Simulation summary

At the LDA level, orthorhombic ordered NiGe0.5Si0.5 in #31 shows a mass per unit volume of 7.47 g/cm³, an energy relative to competing phases of 6 meV/atom and a DOS at the Fermi level of 0.26 per eV per atom.
At the r²SCAN level, NbO2 in Pna21 shows a mass per unit volume of 5.89 g/cm³, an energy relative to competing phases of 14 meV/atom and a cohesive energy per atom of 6.82 eV/atom. Measurements on NbO2 (I41/a) find a density of 5.9 g/cm³ (single crystal, 293 K). Measurements on NbO2 (tetragonal, I41/a) find a cohesive energy of 6.9272 eV per atom (0 K).